Computed values

## the gas-phase dissociative electron attachment e⁻ + SiMe3(NHtBu) → SiMe2(NHtBu)⁻ + CH3
r2SCAN-D4//ωB97X-D3(BJ) results
remark: not checked against measurements
0 K thermochemical limit for the reaction: 2.85 eV

## Cl at the coincidence interface of Mo(110) with N-terminated TiN(111), one solute atom per 0.98 nm², matched at 14:13 surface cells, rotated by 0.8°, TiN strained by 0.2% and -2.7%
DFT (r2SCAN) results
remark: not checked against measurements; an idealized interface, with no sites tried inside the TiN
minimum segregation energy over all sites, relative to a substitutional site in bulk Mo (negative if bound): -1.74 eV